Computed values

PBEsol predicts that CdTiPt6 (P4/mmm) has an electronic density of states near the Fermi level (within about 0.2 eV) of 0.698 states/eV per atom.

rev-vdW-DF2 gives TiNbPb2As2 (P4mm) an electronic density of states near the Fermi level (within about 0.2 eV) of 0.466 states/eV per atom.

HSE06 gives mercury selenide (HgSe) (I4/mmm) an electronic density of states near the Fermi level (within about 0.2 eV) of 0.364 states/eV per atom and an average Fermi velocity of 8.072 10⁵ m/s.

r2SCAN gives NiRhAl2 (Imm2) an electronic density of states near the Fermi level (within about 0.2 eV) of 0.532 states/eV per atom and an average Fermi velocity of 4.488 10⁵ m/s.

SCAN predicts that Cs2KVF6 (Fm-3m) has an electronic density of states near the Fermi level (within about 0.2 eV) of 0.828 states/eV per atom, a near-E_F spin polarization of 100 % and a max. atomic spin moment m_s of 1.866 μ_B.

LDA gives Sr2CdGeN (P21/m) an electronic density of states near the Fermi level (within about 0.2 eV) of 0.471 states/eV per atom.

PBEsol gives Ag9Cu (P4/m) (biaxial ε_∥ = +3%, (100) plane) an electronic density of states near the Fermi level (within about 0.2 eV) of 0.267 states/eV per atom, an E(ε) − E(0) of 7.115 meV/atom and a direction-averaged in-plane stress σ_ip (positive for tension) of 2.256 GPa.

HSE06 predicts that MgCd3Ga5 (Fmm2) ([100], [001] shear strain component = +2.4%) has an electronic density of states near the Fermi level (within about 0.2 eV) of 0.326 states/eV per atom, an E(ε) − E(0) of 0.330 meV/atom and a σ_shear of 0.317 GPa.

MS-PBEl gives niggliite (PtSn) an electronic density of states near the Fermi level (within about 0.2 eV) of 0.349 states/eV per atom and an average Fermi velocity of 10.11 10⁵ m/s.

r2SCAN predicts that Ag4InSnSb2 (P-4m2) has an electronic density of states near the Fermi level (within about 0.2 eV) of 0.322 states/eV per atom.

LDA gives Ti2Co2Cu2PbAl (P-4m2) an electronic density of states near the Fermi level (within about 0.2 eV) of 0.617 states/eV per atom.

rVV10+SOC predicts that Co2Ga2Se5 (P-3m1) has an electronic density of states near the Fermi level (within about 0.2 eV) of 0.256 states/eV per atom, a max. atomic spin moment m_s of 1.025 μ_B and a magnitude of the largest atomic orbital magnetic moment of 0.072 μ_B.

LDA (VWN) predicts that ScAlSi2 (P-3m1) has an electronic density of states near the Fermi level (within about 0.2 eV) of 0.272 states/eV per atom.

LDA (VWN) gives HfRh (P4/mmm) (at the lattice parameters of TaRh) an electronic density of states near the Fermi level (within about 0.2 eV) of 0.861 states/eV per atom and an average Fermi velocity of 6.039 10⁵ m/s.

PBEsol gives WCu4 (R-3m) an electronic density of states near the Fermi level (within about 0.2 eV) of 0.439 states/eV per atom, a Hill-averaged shear modulus G_H of 27.85 GPa, a VRH Young's modulus of 79.60 GPa, an elastic tensor component C11 of 250.0 GPa, an elastic tensor component C12 of 215.1 GPa and an elastic tensor component C13 of 112.1 GPa.

HISS predicts that PuPt2 (Fd-3m) has an electronic density of states near the Fermi level (within about 0.2 eV) of 0.664 states/eV per atom, a near-E_F spin polarization of 61.49 % and a max. atomic spin moment m_s of 4.984 μ_B.

MGGAC gives Mn4GaZn (Cmmm) an electronic density of states near the Fermi level (within about 0.2 eV) of 0.988 states/eV per atom.

PBEsol+SOC predicts that Sc5CoGa4 (P4/mmm) (-2% biaxial strain in the (001) plane) has an electronic density of states near the Fermi level (within about 0.2 eV) of 0.462 states/eV per atom, a max. atomic spin moment m_s of 0.744 μ_B and a magnitude of the largest atomic orbital magnetic moment of 0.035 μ_B.

AM05 gives Sc2FeTl4Sn2 (I4/mmm) an electronic density of states near the Fermi level (within about 0.2 eV) of 0.792 states/eV per atom and a max. atomic spin moment m_s of 1.718 μ_B.

MS-PBEl predicts that LaPtAuGa2 (P4/nmm) has an electronic density of states near the Fermi level (within about 0.2 eV) of 0.503 states/eV per atom.

PBEsol gives LaY3As4 (Cmmm) an electronic density of states near the Fermi level (within about 0.2 eV) of 0.119 states/eV per atom.

OFR2 predicts that Sc6GeC (P2/m) (remark: doubtful: the average over energy may be far from the value at the Fermi level itself, and can even change the other way) has an electronic density of states near the Fermi level (within about 0.2 eV) of 1.226 states/eV per atom.

LDA predicts that Ni2CoSn (F-43m) has an electronic density of states near the Fermi level (within about 0.2 eV) of 1.224 states/eV per atom, an average Fermi velocity of 1.920 10⁵ m/s and a max. atomic spin moment m_s of 0.000 μ_B.

PBEsol gives Cd2AuZn3 (R-3m) an electronic density of states near the Fermi level (within about 0.2 eV) of 0.250 states/eV per atom.

mTASK predicts that Pt4Pd5 (I4/mmm) has an electronic density of states near the Fermi level (within about 0.2 eV) of 1.284 states/eV per atom.

r²SCAN-L gives Cu3Au-type Pt3Sn (+2% uniaxial deformation along [111], cell otherwise fixed) an electronic density of states near the Fermi level (within about 0.2 eV) of 0.308 states/eV per atom, an average Fermi velocity of 2.851 10⁵ m/s, an E(ε) − E(0) of 5.387 meV/atom and a uniaxial stress (tension positive) of 5.236 GPa.

r²SCAN-L gives NbRh6Ga (P4/mmm) an electronic density of states near the Fermi level (within about 0.2 eV) of 0.689 states/eV per atom.

LDA+SOC predicts that MnNiAl2 (P4/mmm) has an electronic density of states near the Fermi level (within about 0.2 eV) of 0.491 states/eV per atom, a max. atomic spin moment m_s of 2.134 μ_B and a magnitude of the largest atomic orbital magnetic moment of 0.027 μ_B.

PBEsol+SOC gives EuCo4P3 (P4/mmm) (+2% biaxial strain in the (001) plane) an electronic density of states near the Fermi level (within about 0.2 eV) of 0.835 states/eV per atom, a max. atomic spin moment m_s of 6.392 μ_B and a magnitude of the largest atomic orbital magnetic moment of 0.380 μ_B.

TM predicts that CrPd3 (I4/mmm) has an electronic density of states near the Fermi level (within about 0.2 eV) of 1.221 states/eV per atom, a near-E_F spin polarization of 55.50 % and a max. atomic spin moment m_s of 3.042 μ_B.

MS1 predicts that Co2Au2GaSb (P-6m2) has an electronic density of states near the Fermi level (within about 0.2 eV) of 0.734 states/eV per atom.

PBEsol predicts that Sc3Cu4 (I4/mmm) (-1.6% biaxial strain in the (001) plane) has an electronic density of states near the Fermi level (within about 0.2 eV) of 0.746 states/eV per atom, a near-E_F spin polarization of 28.73 %, a max. atomic spin moment m_s of 0.177 μ_B, an E(ε) − E(0) of 2.975 meV/atom and a direction-averaged in-plane stress σ_ip (positive for tension) of -1.960 GPa.